BaSi2As2 (P42mc); r2SCAN+rVV10; electron band mass: 0.50 m_e